Computed values

| formula | symmetry | system | method | remark | result |
|---|---|---|---|---|---|
| SnGe2 | I4/mmm | - | GGA-PBEsol | - | ρ_calc 7.009 g/cm3; mean NN distance 2.889 angstrom; cell parameter a 3.476 angstrom; unit-cell parameter c 10.35 angstrom; min. NN distance for Sn 3.142 angstrom |
| Ba2SnTiO6 | P4/mmm | (110)-plane biaxial strain: -3% | GGA-PBEsol | - | total energy per atom referenced to zero strain 27.71 meV/atom; average in-plane stress (σxx + σyy)/2 (tensile > 0) -11.51 GPa |
| HfSnO4 | Cmmm | - | GW (G0W0 from PBE) | - | computed VBM–CBM gap 3.69 eV |
| Sn2S3Se | Pm | +3% biaxial strain in the (100) plane, other dimensions held | PBE+D3(BJ) | doubtful | average electron effective mass 0.39 m₀ |
| LiYPCl | R3m | - | MACE-MPA-0 (machine-learned potential) | doubtful: it includes the strain energy of another functional's geometry | E_f -1.48 eV per atom |
| CoCu2 | P-3m1 | - | EAM (force field) | - | bulk modulus K 133 GPa |
| CuAuBrI | Pmm2 | at 4.5 GPa | GGA-PBEsol | - | longest Cu–X distance (X = first-shell neighbor) 2.495 angstrom; volumetric change -7.538 % |
| PbSn3O4 | Cm | - | HSE03 | - | computed VBM–CBM gap 1.89 eV |